Ta₂NbPd in P4/mmm, No. 123
functional: LDA (VWN)+SOC
density of states within about 0.2 eV of the Fermi energy: 0.961 states/eV per atom
⟨vF⟩: 3.549 10⁵ m/s

Zr₃CN₂ in P-62m, No. 189
functional: WC
density of states within about 0.2 eV of the Fermi energy: 0.651 states/eV per atom

Ga₃AlPAs₃ in Amm2, No. 38
functional: PET-OMAD-S+D3(BJ) (machine-learned potential)
lowest Γ-point phonon frequency excluding acoustic modes (imaginary reported as negative): 50.60 cm^-1

Na₂HgSiSe₄ in I-42m, No. 121
functional: HSE06 hybrid DFT
computed energy gap: 1.56 eV

Cd4SnSe5 in I4/mmm
functional: r²SCAN+SOC
density of states within about 0.2 eV of the Fermi energy: 0.119 states/eV per atom

CdHgZn2S4 in R3m, -1.5% uniaxial strain along [11-20]
functional: r2SCAN meta-GGA
computed Eg^dir: 1.004 eV

KO₂Cl in Cmcm, No. 63
functional: r2SCAN meta-GGA
static εr: 6.5

Na₂CaSnCl₆ in R3, No. 146
functional: DFT (PBEsol)
θD from elastic constants: 206.9 K

Ba₂IrCu in R3m, No. 160
functional: DFT (PBEsol)
density of states within about 0.2 eV of the Fermi energy: 0.456 states/eV per atom
⟨vF⟩: 2.977 10⁵ m/s
Voigt–Reuss–Hill shear modulus: 8.35 GPa
Young's modulus (Voigt–Reuss–Hill average): 22.42 GPa
elastic tensor component C11: 71.50 GPa
elastic tensor component C12: 35.29 GPa

CsScTe₂ in P6₃/mmc, No. 194
functional: MACE-MPA-0 (machine-learned potential)
remark: without LO-TO splitting
highest phonon wavenumber at q = 0 (without LO–TO splitting): 229 cm^-1

Gd2Si2O7 in C2/m, +1.5% biaxial strain in the (100) plane
functional: HSE06 hybrid DFT
maximum atom-resolved spin moment: 6.937 Bohr magnetons
elastic strain energy: 3.597 meV/atom
average in-plane stress (tensile positive): 2.854 GPa

ZrIr₂ in Cmmm, No. 65
functional: HISS
density of states within about 0.2 eV of the Fermi energy: 0.426 states/eV per atom